Simulation summary

compound  symmetry  case  functional  remark  result
gas-phase atomization of NO to N + O  -  -  ωB97M-V//ωB97X-D3(BJ)  not checked against measurements  dissociation energy at 0 K 6.56 eV
rutile SnO2  P42/mnm  vanadium (V, which isn't a vacancy) on Sn's site, charge +1, atom: O with 1 V at 1.88 Å and 2 Sn at 2.14 to 2.15 Å, 1.9 Å from the defect  PBEsol ΔSCF on r2SCAN geometries  such values missed their lab check  change in oxygen 1s binding energy from its perfect-crystal value 0.21 eV
single-silanol-terminated (101) surface of α-cristobalite SiO2 with a hydroxyl density of 4.9 nm⁻²  -  etch step (*O)2SiF2 + HCOOH(g) → (*O)SiF2(OCHO) + *OH (HCOOH breaking the Si-O back bond; once the site has reacted with 1 HF), 1.63 nm² slab model  HSE06-D3(BJ)//r2SCAN+rVV10  r2SCAN+rVV10 missed its lab check on barriers; a higher saddle may lie on the way  activation energy from the adsorbed state 0.85 eV; relative TS energy (separated reactants = 0) 0.20 eV; reverse activation barrier 0.07 eV; overall energy barrier (largest rise from any state to a later one) 0.90 eV
near-interfacial C DB (three back bonds to Si) with added F in a stack of SiO2 on {0001}-oriented 4H-SiC  -  depth 0.9 Å in the 4H-SiC, SiO2 on C-face (000-1), interface 2  HSE06  one site in one model; the site was built around H, so may be tight; a lower structure may be missing; not checked against measurements  binding energy (positive if bound) relative to interstitial F 7.3 Å into the 4H-SiC (Fermi level at the VBM of 4H-SiC) 3.11 eV; binding energy (positive if bound) relative to interstitial F 7.3 Å into the 4H-SiC (Fermi level at mid-gap of 4H-SiC) 3.74 eV; binding energy (positive if bound) relative to interstitial F 7.3 Å into the 4H-SiC (Fermi level at the CBM of 4H-SiC) 0.90 eV
ZnO:Lu (P63mc, [Lu] = 1.2×10²¹ cm⁻³, 2.78% of Zn sites)  -  periodic dopants in the neutral charge state, lattice vectors of the r2SCAN-relaxed undoped host, spin-orbit effects omitted  HSE06 on r2SCAN geometries  not checked against measurements  ratio of free-electron concentration to dopant concentration 1; theoretical undoped band-gap energy Eg0 2.514 eV
Cu-doped Σ11 (113)[1-10] symmetric tilt grain boundary in fcc Ir  -  Ir-site substitution at the loosest site, GB area per solute 0.86 nm²  r²SCAN  this method missed its lab check  impurity segregation energy with respect to the substitutional position in bulk Ir (negative = attractive) -0.13 eV
corundum (Al2O3)  -  defect pair of carbon on the aluminum site and nitrogen on the oxygen site (C_{Al}–N_{O}), charge -1, spin 1/2, about C1 symmetry, nucleus: Al with 6 O at 1.75 to 2.13 Å, 3.12 Å from the atom with the most spin  HSE06  this charge is never the stable one  Voronoi spin population of the atom 0.008 electrons; local s-channel spin population (PAW-sphere projection) 0.002 electrons; p-orbital spin population in the atom's PAW sphere 0.002 electrons; d-projected spin magnetization within the atom's PAW sphere 0.001 electrons
w-ZnO:Cd with Cd at 25% of cation sites  -  film orientation (0001), +1% biaxial strain, single quasi-random Zn36Cd12O48 supercell, mono-domain  GGA-PBEsol  not checked against measurements; the gap is narrow, which makes responses unsure  piezoelectric tensor element e33 1.50 C m⁻²; piezoelectric tensor element e31 -0.57 C m⁻²; piezoelectric tensor element e15 -0.47 C m⁻²; effective thin-film piezoelectric coefficient e31,f -1.49 C m⁻²
bare, unpassivated (001) surface of the C54 polymorph of TiSi2  -  In atom (in C2H6In; bonded to 2 C, and to 2 Si and 2 Ti of the surface) of reacted InMe3 (split into C2H6In (on Si and Ti) and CH3 (on Si)), adsorbed at an areal density of 0.64/nm²  r2SCAN+rVV10  the thin slab distorts; the surface is metastable, as it has a lower form; other products may be lower  smallest bond length d(In–C) 2.16 Å; longest In–C bond length 2.28 Å; distance from In to the nearest surface Si atom 2.63 Å; maximum bond length r_max(In–Si_surf) 2.65 Å; distance from In to the nearest surface Ti atom 2.97 Å; maximum bond length r_max(In–Ti_surf) 3.29 Å
an isolated pair of neutral Fe and Rb atoms  -  lowest electronic state found, relative to the separate atoms  scalar-relativistic LDA  not checked against measurements  energy relative to the separated atoms at R = 2 Å 0.112 eV; energy relative to the separated atoms at R = 2.2 Å -0.595 eV; energy relative to the separated atoms at R = 2.4 Å -0.985 eV; energy relative to the separated atoms at R = 2.6 Å -1.204 eV
threefold-coordinated Ga with a dangling bond, bonded to two As and one O, near the interface of Al2O3 on the Ga-terminated GaAs(001) surface  -  0.5 Å into the GaAs from interface 2, the lower cation-terminated (001) face of GaAs against Al2O3, total charge +1, reaction: Ga-H + H on an anion → bare Ga + H2  HSE06  one path at one site in one model; not checked against measurements  E_initial w.r.t. isolated dangling bond (q = 0) + H2(g) + hole at the GaAs VB edge -1.31 eV; energy of the transition structure minus the summed energies of a lone neutral dangling bond, a gas-phase H2 molecule and a hole at the GaAs VB maximum -0.42 eV; E_final − [E(isolated DB⁰) + E(H2, gas) + E(h⁺ at GaAs VBM)] -0.71 eV
OH-terminated amorphous Ta2O5 (4.7 OH nm⁻²)  -  reaction MoCl5 → MoCl4* + Cl* at a full inhibitor layer of aniline (bound by aniline + OH* → C6H6N* + H2O; 3.9 per nm²), less one molecule per cell,, slab cell with a surface area of 1.27 nm²  rev-vdW-DF2//r2SCAN+rVV10  not checked against measurements; an unconfirmed saddle; one patch of a glass that a learned potential made; the slab has a lower form  ETS − E(separated reactants) -0.09 eV